According to PBEsol, In replacing Si (InSi) (next to 3 Hf, 2 Si and 4 Zr) in ZrHfSi2 [P21/m] (1 out of 16) has a substitution energy E_sub of 2.1 eV. At the PBEsol level, vanadium replacing Ti (site 1 of 3) in ZrTi3O8 [Pm] (1 out of 6) shows a substitution energy E_sub of 2.4 eV. According to PBEsol, Au replacing Ni (AuNi) (site 1 of 2) in CoNi3Si8 [Cmmm] (1 out of 6) (remark: doubtful: it includes the strain energy of another functional's geometry) has a substitution energy E_sub of 2.5 eV. According to PBE+D3(BJ), Sn replacing Ga (SnGa) (site 4 of 4) in Ga4Te2SeS [P3m1] (1 out of 16) has a substitution energy E_sub of 1.1 eV. At the PBE level, Pt replacing Pd (PtPd) in CaPdBr6 [R-3] (1 out of 4) shows a substitution energy E_sub of -0.3 eV. According to PBEsol, In replacing Ga (InGa) in GaAlB2N4 [Cm] (1 out of 4) has a substitution energy E_sub of 3.0 eV. At the PET-OMat-S (machine-learned potential) level, Mo substituting for Ti in AlB2-type TiB2 [P6/mmm] (1 in 8) shows a substitution energy E_sub of 1.8 eV. According to PET-OMat-S (machine-learned potential), Sb replacing In (SbIn) (10-fold site) in indium monotelluride [I4/mcm] (1 out of 16) has a substitution energy E_sub of 1.6 eV. At the PET-OMat-S (machine-learned potential) level, Bi replacing Cd (BiCd) in Cs4CdAsP [R3m] (1 out of 4) shows a substitution energy E_sub of 0.7 eV. According to r2SCAN+D3(BJ), Pb substituting for Al (site 2 of 2) in GaAlN2 [P3m1] (1 in 8) (remark: doubtful: it includes the strain energy of another functional's geometry) has a substitution energy E_sub of 6.7 eV. According to optB88-vdW, In substituting for Si (site 4 of 9) in GeSi9C2 [Cm] (1 in 18) (remark: doubtful: it includes the strain energy of another functional's geometry) has a substitution energy E_sub of 1.6 eV. According to PET-MAD-S 1.6 (machine-learned potential), In replacing Sn (InSn) (4-fold site) in SnCSi [P3m1] (1 out of 8) has a substitution energy E_sub of 0.2 eV. At the SevenNet-l3i5 (machine-learned potential) level, Zr replacing Sc (ZrSc) in scandium tantalate [C2/c] (1 out of 4) shows a substitution energy E_sub of 1.0 eV. According to PET-OMAD-S (machine-learned potential), P replacing Ge (PGe) (site 2 of 6) in Sn2Ge3Si3 [P1] (1 out of 12) has a substitution energy E_sub of 0.2 eV. At the LDA level, Ge substituting for P (site 1 of 4) in Al5P4As [R3m] (1 in 12) (remark: doubtful) shows a substitution energy E_sub of 2.3 eV. At the LAK level, Co replacing Ir (CoIr) in Ru5Ir [R32] (1 out of 4) (remark: doubtful: it includes the strain energy of another functional's geometry) shows a substitution energy E_sub of 1.3 eV. According to MS2, Ta substituting for Nb in NbRu2Al [Fm-3m] (1 in 8) (remark: doubtful: it includes the strain energy of another functional's geometry) has a substitution energy E_sub of -0.4 eV. At the PBE level, Mn replacing Li (MnLi) (site 1 of 2) in Li2TaNbO6 [R3] (1 out of 8) shows a substitution energy E_sub of 3.0 eV. According to LDA, vanadium replacing Ti in Ti2HfCN2 [P-3m1] (1 out of 8) has a substitution energy E_sub of 1.3 eV. At the PBE level, Si replacing In (SiIn) (next to 1 S and 3 Te) in In2Te2S [Cm] (1 out of 12) shows a substitution energy E_sub of 1.2 eV. At the MACE-MPA-0 (machine-learned potential) level, Sc replacing Sr (ScSr) in SrHfC3N6 [R3] (1 out of 4) shows a substitution energy E_sub of 0.0 eV. At the MACE-MPA-0 (machine-learned potential) level, Se replacing Sb (SeSb) (next to 1 Ga and 3 In) in In2GaAsSb2 [P3m1] (1 out of 8) shows a substitution energy E_sub of -0.6 eV. At the PBEsol level, Sb substituting for Se (next to 2 Mo and 1 W) in a sheet of WMoSe4 (1 in 24) shows a substitution energy E_sub of 2.1 eV. At the PBE level, Zn replacing Ag (ZnAg) (next to 10 Ag and 2 Al) in AgAl [P2/m] (1 out of 16) shows a substitution energy E_sub of 0.1 eV. According to MACE-MPA-0 (machine-learned potential), Zr replacing Hf (ZrHf) (site 2 of 3) in Hf3W3Al2C4 [P3m1] (1 out of 12) has a substitution energy E_sub of 0.2 eV. At the r2SCAN level, Si replacing Sb (SiSb) in In3As2Sb [P3m1] (1 out of 4) shows a substitution energy E_sub of 1.1 eV. According to rSCAN, Zn substituting for B in AlBAs2 [R3m] (1 in 7) (remark: doubtful: it includes the strain energy of another functional's geometry) has a substitution energy E_sub of -1.2 eV. At the LDA level, P replacing Te (PTe) in palladium ditelluride [Pa-3] (1 out of 16) (remark: doubtful: it includes the strain energy of another functional's geometry) shows a substitution energy E_sub of 0.6 eV. At the PET-OMAD-S (machine-learned potential) level, Bi replacing Sb (BiSb) in Ag3Pb3AuSb [Pmm2] (1 out of 4) shows a substitution energy E_sub of -0.1 eV. According to PBE+D3(BJ), Zn substituting for Ga in beta-GaSe [P63/mmc] (1 in 16) (remark: doubtful) has a substitution energy E_sub of 0.8 eV. According to PBEsol, Mg replacing In (MgIn) in Ti2InC MAX phase (1 out of 8) has a substitution energy E_sub of 0.8 eV. At the PET-OMat-S (machine-learned potential) level, Sb replacing Se (SbSe) in Mn2SeTe [P-6m2] (1 out of 9) shows a substitution energy E_sub of 0.7 eV.